When holes in the valence band of Ba3ThSe7 (space group Imm2) is calculated with r2SCAN + SOC (remark: The undoped crystal's own electrons and holes change the coefficient by 10 μV/K or more up to 10¹⁹ per cm³ at 900 K, and the second set's often at heavier doping and lower temperature too. Those values hang on the gap, and on giving electrons and holes the same relaxation time. r2SCAN usually makes a gap too narrow. HSE06 gives these bands a gap of 1.72 eV), the thermopower at 900 K for a doping level of 1e+18 cm⁻³ is 153 μV K⁻¹, the thermopower at 900 K for a doping level of 1e+19 cm⁻³ is 549 μV K⁻¹, the thermopower at 900 K for a doping level of 1e+20 cm⁻³ is 362 μV K⁻¹ and the thermopower at 900 K for a doping level of 1e+21 cm⁻³ is 169 μV K⁻¹. We ran r2SCAN + SOC on holes in the valence band of bismutocolumbite (bismuth orthoniobate) and found that its thermopower at 900 K for a doping level of 1e+18 cm⁻³ is 810 μV K⁻¹, its thermopower at 900 K for a doping level of 1e+19 cm⁻³ is 612 μV K⁻¹, its thermopower at 900 K for a doping level of 1e+20 cm⁻³ is 414 μV K⁻¹ and its thermopower at 900 K for a doping level of 1e+21 cm⁻³ is 215 μV K⁻¹. When n-type carriers in HgZnSe2 (space group Pmn21) is calculated with HSE06 + SOC, the thermopower at 900 K for a doping level of 1e+18 cm⁻³ is -329 μV K⁻¹ and the thermopower at 900 K for a doping level of 1e+19 cm⁻³ is -156 μV K⁻¹. We ran r2SCAN + SOC on n-type carriers in RbTl(SO4)2 (space group R32) and found that its thermopower at 900 K for a doping level of 1e+18 cm⁻³ is -701 μV K⁻¹, its thermopower at 900 K for a doping level of 1e+19 cm⁻³ is -503 μV K⁻¹, its thermopower at 900 K for a doping level of 1e+20 cm⁻³ is -305 μV K⁻¹ and its thermopower at 900 K for a doping level of 1e+21 cm⁻³ is -112 μV K⁻¹. When n-type carriers in C12H12F4O8Zn (space group P-1) is calculated with r2SCAN + SOC, the thermopower at 900 K for a doping level of 1e+18 cm⁻³ is -720 μV K⁻¹, the thermopower at 900 K for a doping level of 1e+19 cm⁻³ is -522 μV K⁻¹, the thermopower at 900 K for a doping level of 1e+20 cm⁻³ is -322 μV K⁻¹ and the thermopower at 900 K for a doping level of 1e+21 cm⁻³ is -111 μV K⁻¹. We ran HSE06 + SOC on holes in the valence band of NaCl-type stannous sulfide and found that its thermopower at 900 K for a doping level of 1e+18 cm⁻³ is -11 μV K⁻¹, its thermopower at 900 K for a doping level of 1e+19 cm⁻³ is 15 μV K⁻¹, its thermopower at 900 K for a doping level of 1e+20 cm⁻³ is 126 μV K⁻¹ and its thermopower at 900 K for a doping level of 1e+21 cm⁻³ is 83 μV K⁻¹. When n-type carriers in Mg2Ta2O7 (space group P-1) is calculated with HSE06 + SOC, the thermopower at 900 K for a doping level of 1e+18 cm⁻³ is -768 μV K⁻¹, the thermopower at 900 K for a doping level of 1e+19 cm⁻³ is -569 μV K⁻¹, the thermopower at 900 K for a doping level of 1e+20 cm⁻³ is -372 μV K⁻¹ and the thermopower at 900 K for a doping level of 1e+21 cm⁻³ is -181 μV K⁻¹. We ran r2SCAN + SOC on n-type carriers in La3CuSnS7 (space group P63) and found that its thermopower at 900 K for a doping level of 1e+18 cm⁻³ is -724 μV K⁻¹, its thermopower at 900 K for a doping level of 1e+19 cm⁻³ is -525 μV K⁻¹, its thermopower at 900 K for a doping level of 1e+20 cm⁻³ is -328 μV K⁻¹ and its thermopower at 900 K for a doping level of 1e+21 cm⁻³ is -135 μV K⁻¹. We ran r2SCAN + SOC on holes in the valence band of LiInRh4O8 (space group F-43m) (remark: The undoped crystal's own electrons and holes change the coefficient by 10 μV/K or more up to 10¹⁸ per cm³ at 600 K and up to 10²⁰ at 900 K, and the second set's often at heavier doping and lower temperature too. Those values, of which some even have their sign reversed, hang on the gap, and on giving electrons and holes the same relaxation time. r2SCAN usually makes a gap too narrow. HSE06 gives these bands a gap of 2.36 eV) and found that its thermopower at 900 K for a doping level of 1e+18 cm⁻³ is -464 μV K⁻¹, its thermopower at 900 K for a doping level of 1e+19 cm⁻³ is 126 μV K⁻¹, its thermopower at 900 K for a doping level of 1e+20 cm⁻³ is 487 μV K⁻¹ and its thermopower at 900 K for a doping level of 1e+21 cm⁻³ is 300 μV K⁻¹. We ran r2SCAN + SOC on holes in Sn2Se3S (space group P-1) (remark: The undoped crystal's own electrons and holes change the coefficient by 10 μV/K or more up to 10¹⁸ per cm³ at 600 K and up to 10¹⁹ at 900 K, and the second set's often at heavier doping and lower temperature too. Those values, of which some even have their sign reversed, hang on the gap, and on giving electrons and holes the same relaxation time. r2SCAN usually makes a gap too narrow. HSE06 gives these bands a gap of 1.06 eV) and found that its thermopower at 900 K for a doping level of 1e+18 cm⁻³ is -253 μV K⁻¹, its thermopower at 900 K for a doping level of 1e+19 cm⁻³ is 191 μV K⁻¹, its thermopower at 900 K for a doping level of 1e+20 cm⁻³ is 396 μV K⁻¹ and its thermopower at 900 K for a doping level of 1e+21 cm⁻³ is 206 μV K⁻¹. We ran HSE06 + SOC on holes in the valence band of GeSi7O16 (space group P3121) (remark: The holes are so heavy that they may hop rather than move in bands, which the calculation assumes) and found that its thermopower at 900 K for a doping level of 1e+18 cm⁻³ is 884 μV K⁻¹, its thermopower at 900 K for a doping level of 1e+19 cm⁻³ is 686 μV K⁻¹, its thermopower at 900 K for a doping level of 1e+20 cm⁻³ is 487 μV K⁻¹ and its thermopower at 900 K for a doping level of 1e+21 cm⁻³ is 291 μV K⁻¹. When n-type carriers in BaAu2SiS4 (space group I222) is calculated with r2SCAN + SOC, the thermopower at 900 K for a doping level of 1e+18 cm⁻³ is -505 μV K⁻¹, the thermopower at 900 K for a doping level of 1e+19 cm⁻³ is -311 μV K⁻¹ and the thermopower at 900 K for a doping level of 1e+20 cm⁻³ is -140 μV K⁻¹.